First-principles data

Within r2SCAN, TaRhPtPd (space group I-4m2) is found to have a heat of formation of -0.6 eV/atom. Within RPA@r2SCAN, Li2GaO2F (space group No. 164) is found to have a heat of formation of -2.5 eV/atom.